Task: estimate the r2SCAN+U result for CuFeCl6 (space group P2/c).
Answer: net moment 0.0 μB per atom

Q: What does r2SCAN+U give for Li2CaCrO4 (space group I-42m)?
A: The net moment is 0.0 μB per atom.

Task: estimate the r2SCAN meta-GGA result for NiSr2O3Cl (space group P4/nmm, no. 129) (remark: the magnetic order is undecided).
Answer: net moment 0.1 μB per atom

Q: What does r2SCAN meta-GGA give for RhNbB (space group Pnma, no. 62)?
A: The net moment is 0.0 μB per atom.

Q: What does r2SCAN meta-GGA give for MnCoB8 (space group P2/m)?
A: The net moment is 0.2 μB per atom.

Task: estimate the r2SCAN+U result for CrAl2F9 (space group P-3m1, no. 164).
Answer: net moment 0.0 μB per atom

Q: What does GGA-PBE give for GaMnLa2O6 (space group I4/m, no. 87)?
A: The net moment is 0.4 μB per atom.

Q: What does r2SCAN meta-GGA give for MnCo4Ga2Al (space group P4/mmm)?
A: The net moment is 0.0 μB per atom.

Q: What does r2SCAN meta-GGA give for EuNi2Pt3H3 (space group P6mm)?
A: The net moment is 0.7 μB per atom.

Task: estimate the r2SCAN meta-GGA result for beryllium silicon nitride (BeSiN2) (space group P41212, no. 92).
Answer: net moment 0.0 μB per atom

Task: estimate the r2SCAN meta-GGA result for HgNa (space group P63/mmc, no. 194).
Answer: net moment 0.0 μB per atom

Q: What does r2SCAN meta-GGA give for U4O4Te3 (space group I4/mmm, no. 139)?
A: The net moment is 0.0 μB per atom.

Task: estimate the GGA-PBE result for AgCa2Si3 (space group Fmmm, no. 69).
Answer: net moment 0.0 μB per atom

Task: estimate the HSE06 hybrid DFT result for PdSr2LiH5 (space group P4/mmm, no. 123).
Answer: net moment 0.0 μB per atom

Task: estimate the r2SCAN meta-GGA result for Au2In3Sb (space group Cmmm).
Answer: net moment 0.0 μB per atom

Q: What does r2SCAN+U give for PdCoLiF6 (space group R3, no. 146)?
A: The net moment is 0.2 μB per atom.